DFT results

r2SCAN+rVV10 run on amorphous InGaZnO4 with 6.9 OH per nm², surface Zn atom (bonded to 4 O, and to O of the adsorbate; 2.5 Å below the adsorbate-free surface's top heavy atom) beside reacted CO2 (turned into CHO3 (with OH from the slab, on In and Zn)), coverage 0.86 per nm² (remark: one small patch, and a learned potential made the glass; the surface is metastable, as it has a lower form; other products may be lower) finished: shortest Zn-O bond distance = 1.90 angstrom, longest Zn-O bond distance = 2.07 angstrom, zinc–oxygen bond distance to the adsorbate = 2.21 angstrom
r2SCAN+rVV10 run on hydroxyl-covered wurtzite-type ZnO(0001) bearing 5.6 bridge-bonded OH groups per square nanometer, surface Zn atom (bonded to 4 O; 1.2 Å below the adsorbate-free surface's top heavy atom; one of 3 alike) beside reacted SiCl4 (split into Cl3Si (on O) and Cl (on Zn)), coverage 0.92 × 10¹⁴ cm⁻² (remark: the slab has an unscreened polarization field; other products may be lower) finished: shortest Zn-O bond distance = 1.97 angstrom, longest Zn-O bond distance = 2.11 angstrom